Computed values

formula; space group; case; functional; energy of formation [eV per atom]; lab value
rock-salt TlCl; Fm-3m; -; r2SCAN+rVV10; -1.2; TlCl (Pm-3m): formation enthalpy = -49.37 kcal/mol (298 K)
In8IrP7F48; P-1, no. 2; without spin polarization; DFT (r2SCAN); -2.5; -
GeSe2O6; P21/c, no. 14; -; hybrid DFT (HSE06); -1.0; -
Cr2MnSe4; C2/m, no. 12; -; DFT (r2SCAN); -0.9; -